Calculated properties

| formula | space group | case | method | remark | result |
|---|---|---|---|---|---|
| InSnSiN$_3$ | No. 6 | - | r2SCAN+rVV10 | - | atomic volume 18.3 Å³/atom |
| CsCoFeO4 | Pna21 | - | HSE06 hybrid DFT | - | theoretical minimum vertical gap between the valence and conduction bands 2.58 eV; density ρ 4.00 g cm⁻³; energy above the convex hull of competing phases 33 meV per atom |
| LaYGa$_2$O$_6$ | No. 80 | - | r2SCAN meta-GGA | - | density ρ 5.90 g cm⁻³; energy above the convex hull of competing phases 16 meV per atom; cohesive energy 6.06 eV per atom |
| Zr$_2$GeO$_2$ | No. 38 | - | r2SCAN meta-GGA | - | atomic volume 14.4 Å³/atom |
| In$_3$MoO$_6$ | No. 146 | - | HSEsol | - | theoretical minimum vertical gap between the valence and conduction bands 0.78 eV; density ρ 7.31 g cm⁻³; energy above the convex hull of competing phases 94 meV per atom |
| Y$_2$ScFe$_6$Os$_3$B$_6$ | No. 166 | - | r2SCAN meta-GGA | - | density ρ 9.18 g cm⁻³; energy above the convex hull of competing phases 102 meV per atom; cohesive energy 5.99 eV per atom; DOS(E$_F$) 0.35 per eV per atom |
| CaMnZnP$_2$ | No. 156 | (0001) surface plane | r2SCAN meta-GGA | - | γ$_{surf}$ 0.81 J/m^2 |
| LiMn$_4$Pt$_3$ | No. 47 | - | r2SCAN meta-GGA | - | density ρ 11.68 g cm⁻³; energy above the convex hull of competing phases 47 meV per atom; cohesive energy 4.51 eV per atom; DOS(E$_F$) 0.42 per eV per atom |
| SrLaCrRuO$_6$ | No. 3 | - | HSE06 hybrid DFT | - | theoretical minimum vertical gap between the valence and conduction bands 1.77 eV |
| BeAlVO$_4$ | No. 62 | - | r2SCANh | - | band gap calculated with the r2SCANh hybrid functional 1.90 eV; r²SCANh direct–fundamental gap difference 0.00 eV |
| Al$_2$TiTe$_5$ | No. 12 | - | r2SCAN+rVV10 | the magnetic order is undecided | max. atomic moment 0.27 μB; magnetisation μ$_{0M}$ 0.01 T; magnitude of the spin polarization at the Fermi level 72 %; energetic preference for ferromagnetism over the lowest-lying alternative ordering 0.0 meV per magnetic atom |
| strontium peroxide | No. 187 | - | HSE06 hybrid DFT | - | theoretical band gap E$_g$ 3.74 eV |